Calculations on F-43m InAs containing 6.6×10²⁰ cm⁻³ of Cd_In defects (3.7% of In sites) (neutral dopants in a periodic supercell, lattice constants fixed at the undoped r2SCAN+rVV10 values, without SOC) with HSE06 on r2SCAN geometries (remark: not checked against measurements) yield a Fermi level penetration into the valence band (rigid bands of the pure host, same hole density) of 0.212 eV and a density of states at E_F with the host bands unperturbed and E_F shifted to give the same hole concentration of 4.8e+21 per eV per cm³.